First-principles data

When a two-dimensional crystal of Sn<sub>2</sub>O<sub>3</sub> (space group C2/m) (number of layers: 1) is calculated with r²SCAN+D3(BJ)-ATM, the electron affinity is 3.20 eV.
We ran r2SCAN meta-GGA on the neutral In<sub>Sb</sub> defect in In<sub>3</sub>SbSe<sub>2</sub> (space group I4/mmm) (30-atom supercell) and found that its mean outward shift of the defect site's first shell of neighbours is -0.019 Å and its largest shift of a host atom is 0.047 Å.
We ran GGA-PBEsol on the (110) surface of MgSc<sub>4</sub>Al<sub>5</sub> (space group P4/mmm) (d<sub>slab</sub> = 6.7 Å) and found that its surface energy is 1.28 J/m².
We ran PET-OMAD-S (machine-learned potential) on Cd<sub>4</sub>SeTe<sub>2</sub>S (space group Pm) and found that its bulk modulus is 46 GPa.
We ran r²SCAN+rVV10 on the neutral Vac<sub>K</sub> defect (site 2 of 2) in K<sub>2</sub>SrThS<sub>4</sub> (space group P2/m) (48-site supercell, all Δμ = 0 relative to the elemental phases) and found that its defect formation energy is 4.43 eV.
When the neutral O<sub>i</sub> defect in Zr<sub>4</sub>AlN<sub>2</sub> (space group Cmcm) (28-atom supercell) is calculated with r2SCAN meta-GGA, the largest shift of a host atom is 0.309 Å.
When the (100) surface of Pd<sub>2</sub>NiF<sub>8</sub> (space group C2/m) (d<sub>slab</sub> = 8.9 Å) is calculated with WC (remark: not the ground state; doubtful), the spin polarisation near the Fermi level is -30.07 %.
When Ga<sub>3</sub>Al<sub>2</sub>NP<sub>4</sub> (space group Cm) is calculated with r2SCAN meta-GGA, the calculated widest gap near the Fermi level is 1.252 eV and the calculated gap between filled and empty levels is 1.252 eV.
We ran TASK on the Mo<sub>V</sub> defect (site 1 of 2) in tavorite LiPVO<sub>4</sub>F (25% Mo substitution) and found that its net spin moment of the cell is 9 μB.
When a neutral Ag-on-In antisite in Ni4AgIn (space group F-43m) (24-atom cell, from the pure elements) is calculated with HSE06 hybrid DFT (remark: doubtful: it includes the strain energy of another functional's geometry), the defect formation energy is -0.79 eV.
When the (010) surface of Pd6AuSb2 (space group C2/m) (4.1 Å film) is calculated with HSE06 hybrid DFT, the work function is 4.84 eV.
When the (110) surface of SrSnO<sub>3</sub> (space group Cmcm) (d<sub>slab</sub> = 9.2 Å) is calculated with SevenNet-l3i5 (machine-learned potential), the surface energy is 0.95 J/m².